DFT results

Compound  System  Functional  Remark  Result
reaction Al(EtCp)Cl2* → Al(EtCp)Cl* + Cl* on Al/Co-terminated CoAl(110)  -  rev-vdW-DF2  -  Al–Cl distance in the transition state, breaking bond 2.56 Å; absolute value of the transition-state imaginary frequency, frozen slab 70 cm^-1; net charge on the adsorbate at the saddle point (Bader partitioning) -0.88 e; zero-point energy correction to the forward activation energy -0.01 eV
the reaction Al(acac)Cl* → Al(acac)* + Cl* on Al-terminated RuAl(100)  acac: acetylacetonate  rev-vdW-DF2  the saddle has no imaginary mode on a rigid slab  Al–Cl distance in the transition state, breaking bond 3.65 Å; net charge on the adsorbate at the saddle point (Bader partitioning) -2.50 e; zero-point energy correction to the forward activation energy -0.04 eV
AlHCl* → AlH* + Cl* on the Al-terminated θ-CuAl2(001) surface  -  rev-vdW-DF2  -  Al–Cl distance in the transition state, breaking bond 3.86 Å; absolute value of the transition-state imaginary frequency, frozen slab 63 cm^-1; net charge on the adsorbate at the saddle point (Bader partitioning) -1.06 e; zero-point energy correction to the forward activation energy -0.04 eV
dissociation of adsorbed AlClI2 into adsorbed AlI2 and Cl on the Al/Ni-terminated NiAl(110) surface  -  rev-vdW-DF2  -  Al–Cl distance in the transition state, breaking bond 3.21 Å; absolute value of the transition-state imaginary frequency, frozen slab 36 cm^-1; net charge on the adsorbate at the saddle point (Bader partitioning) -0.39 e; zero-point energy correction to the forward activation energy -0.01 eV